RPBE ΔSCF on r2SCAN+rVV10 geometries predicts that a C atom (bonded to O and 2 C, and to Pd of the surface; C-O 1.33 Å, C-C 1.47 to 1.53 Å, C-surface Pd 2.12 Å) of intact adsorbed hexafluoroacetylacetone (enol) on bare (111)-oriented palladium surface (coverage 0.95 per nm²) (remark: not checked against measurements) has a core-level C 1s binding-energy shift (relative to C bonded to O and 2 C in gaseous Hhfac, 1.23, 1.43 and 1.54 Å from its heavy neighbours, after adding the adsorbate-free surface's work function) of -3.45 eV.

r2SCAN on HSE06 geometries gives the Ga_{Si} defect in 3C-carborundum (space group F-43m) (3C polytype, charge 0, spin 1/2, about C3v symmetry, nucleus: Si with 4 C at 1.87 to 1.89 Å, 4.9 Å from the atom with the most spin, mean of 3 alike) a net spin on the atom (in its Voronoi cell) of 0.006 electrons.